Calculated properties

wurtzite GaN (P63mc), Mo on Ga's site, charge +1, spin 1, about C3v symmetry, nucleus: Mo with 4 N at 1.97 to 2.02 Å, part of the defect and with the most spin / hybrid DFT (HSE06) (remark: transition-metal guests' couplings missed their lab check; the orbital term is left out, and may be large) / isotropic ⁹⁵Mo hyperfine coupling a 69.0 MHz / molybdenum-95 axial hyperfine coupling b (A∥ = a + 2b) -4.31 MHz